Simulation summary

HSE06-D3(BJ)//r2SCAN+rVV10 gives the reaction Ca* + 2 F* + 2 HI(g) → Ca vacancy + CaI2(g) + 2 HF(g) at a top Ca atom (originally bonded to 7 F) on (111)-oriented CaF2 surface (1.52 nm² cell) (remark: r2SCAN+rVV10 missed its lab check on which materials etch) an energy change of the overall reaction per etched atom of 5.64 eV.
r2SCAN molecular dynamics gives one impact of a neutral 25 eV Ar atom on single-silanol α-cristobalite SiO2(101) (4.9 nm⁻²) dosed with 2.5 nm⁻² HCl (incident along the normal, on a line that passes 1.64 Å from O 0.3 Å below the top and 1.97 Å from H at the top, slab at 0 K, depths below the host's highest atom, negative above it) (remark: the total energy wasn't well conserved; one trajectory, not a mean) a net potential-energy increase ΔE_p after 427.7 fs of 5.09 eV, a net potential-energy increase ΔE_p after 468.2 fs of 4.69 eV and a net potential-energy increase ΔE_p after 549.2 fs of 4.10 eV.
PBEsol ΔSCF on r2SCAN+rVV10 geometries predicts that an O atom (in CH3O; bonded to C, and to In of the surface) of the adsorbed product of the step MeOH → OMe* + H* (MeOH dissociates at a bond to H) on bare InP(110) (coverage 0.68 per nm²) (remark: not checked against measurements; the product may have lower forms) has an O 1s core-level shift relative to O bonded to H and C in gas-phase methanol of -4.47 eV.
HSE06 (relaxed in HSE06) predicts that interstitial H in amorphous Sn-Zn oxide (Sn:Zn = 1:2) (remark: a learned potential made the glass; the activation energy is too high, to judge by measurements on In-Ga-Zn oxides) has a standard deviation among samples of the long-range migration barrier measured from the deepest site, charge +1 of 0.10 eV.
GGA-PBEsol predicts that a W substitutional on In in w-InN (charge +3) (remark: from a small supercell, whose images affect the defect strongly; the host's gap nearly or wholly closes in this functional) has a bond-stretching force constant k between W and its nearest N neighbor of 20.7 eV/Å² and a W–N stretching force constant for the 2nd to 4th nearest N atoms of 19.3 eV/Å².
HISS + transition-state theory with r2SCAN prefactors predicts that Cl_O in amorphous In-Ga-Zn-O (In:Ga:Zn = 3:2:1) (mean over sites) (remark: a learned potential made the glass; not checked against measurements; a lower hop is often missed; one hop doesn't show how mobile it is) has a lg of the lowest-barrier Cl migration-hop rate in s⁻¹, charge +1, at 100 °C of -13.3, a lg of the lowest-barrier Cl migration-hop rate in s⁻¹, charge +1, at 250 °C of -5.7 and a lg of the lowest-barrier Cl migration-hop rate in s⁻¹, charge +1, at 400 °C of -1.4.
r²SCAN gives a Zn atom (bonded to 4 O at 1.94 to 2.05 Å) in amorphous indium gallium zinc oxide with an atomic ratio of In:Ga:Zn = 5:1:6 (defect-free, quenched sample 7) (remark: such values missed their lab check; a learned potential made the glass) a C_Q(⁶⁷Zn) of 29.4 MHz and an EFG tensor asymmetry of 0.10.
r2SCAN+rVV10 predicts that a surface N atom (bonded to 3 Si, and to Ti of the adsorbate; 0.1 Å below the adsorbate-free surface's top heavy atom) beside intact adsorbed Ti(NMe2)4 on clean (0001) surface of β-Si3N4 (coverage 0.67 per nm²) (remark: the surface is metastable, as it has a lower form; at best metastable, as a reacted form is lower) has a smallest bonded N–Si distance of 1.81 Å, a length of the longest nitrogen–silicon bond of 1.82 Å and a N–Ti bond length to the adsorbate of 2.05 Å.
r²SCAN gives a N substitutional on O complexed with an O-site vacancy in cuprite Cu2O (charge -1, Cs but nearly C3v symmetry, local vibrational mode: the 3rd highest of 3) (remark: its lab check passed, but had no case like this; the structure may be metastable in r2SCAN) a change in harmonic vibrational frequency on ¹⁵N labelling of the ¹⁴N atom of the defect of -17.2 1/cm.
ωB97X-D3(BJ) gives the reactant-complex minimum on the gas-phase potential energy surface for the protolysis Ti(CH3)Cl3 + (CH3)2NNH2 → Ti(CH3N(CH3)NH)Cl3 + CH4 (singlet) a Ti-C internuclear distance for the bond broken in going from reactants to products of 2.04 Å, a bond order (Mayer) of the Ti–C bond broken on going from reactants to products of 1.19, a H-N internuclear distance for the bond broken in going from reactants to products of 1.02 Å, a bond order (Mayer) of the H–N bond broken on going from reactants to products of 0.97, a r(Ti–N) for the bond made in the reaction of 2.38 Å and a Mayer bond order of the new Ti–N bond made by the reaction of 0.34.
HSE06 on r2SCAN geometries gives a Zn atom (bonded to 4 O at 1.96 to 2.04 Å) in amorphous indium gallium zinc oxide with an atomic ratio of In:Ga:Zn = 1:3:6 (defect-free, quenched sample 6) (remark: such values missed their lab check; a learned potential made the glass) a C_Q(⁶⁷Zn) of 20.3 MHz.
LAK on r2SCAN geometries gives an O atom (bonded to 4 In; 2.97 Å from the defect) at an O vacancy holding one H (charge +1; as H on metal; the missing O was bonded to 3 In; nearest metals In at 1.9 Å, In at 2.0 Å, In at 2.1 Å, In at 3.6 Å and In at 3.7 Å) in amorphous In-Zn-O with In:Zn = 5:1 (remark: such values missed their lab check; a learned potential made the glass) a ¹⁷O NMR quadrupolar coupling parameter C_Q of 2.45 MHz.